Calculated properties

r²SCAN on r²SCAN+rVV10 geometries gives a B atom (bonded to 3 Cl, and to N of the surface) of intact adsorbed BCl3 on AlN(0001), with NH2 on three in four of the top Al atoms and NH3 on the rest (coverage 1.00 per nm²) (remark: the slab has an unscreened polarization field) a Bader charge of B (ground state) of 2.08 e, a Bader charge of B (with the core hole, counting its charge) of 0.70 e and an adsorbate's gain of Bader electrons with the core hole (which overstates the charge transfer) of 0.64.